formula; system; theory; remark; result
the reaction MoO2Br2* → MoO2Br* + Br* on Mo(110) precovered with 10.7 NH per nm²; 1.12 nm² cell; harmonic transition-state theory on optB88-vdW//rev-vdW-DF2; "the same calculation in rev-vdW-DF2 missed its lab check on clean surfaces' barriers; the layer rearranges into a higher form than its reference, and a lower one may exist; may be too fast, as any rise to the separated fragments isn't counted"; "decadic logarithm of the forward rate coefficient in s⁻¹ at 200 °C 4.2; decadic logarithm of the forward rate coefficient in s⁻¹ at 300 °C 5.6; decadic logarithm of the forward rate coefficient in s⁻¹ at 400 °C 6.7"
(111) facet of In₂O₃ in the bixbyite structure, hydroxylated to 3.4 bridging OH per nm²; "N atom (in C4H13N2OSn; bonded to 2 C and Sn; accepting an H bond from O) of the adsorbed product of the step O-Sn(NMe2)3* + H2O → O-Sn(NMe2)2(OH)* + HNMe2 (earlier: Sn(NMe2)4 binds at O-H and loses NMe2 as HNMe2), coverage 0.56 per nm²"; HSE06 ΔSCF on r2SCAN+rVV10 geometries; "its lab check passed, but had no case like this; the product may have lower forms"; binding energy E_b of the nitrogen 1s level with respect to the vacuum level of the surface without adsorbates (calibrated to one measured line) 402.75 eV